Simulation summary

We ran r²SCAN on the La-Zn-Al-Sn compound La<sub>2</sub>Zn<sub>4</sub>Al<sub>3</sub>Sn (space group P-4m2) and found that its nearest neighbours (Zn–Al) is 2.47 Å, its nearest neighbours (Zn–Sn) is 2.70 Å and its nearest neighbours (La–Zn) is 3.32 Å.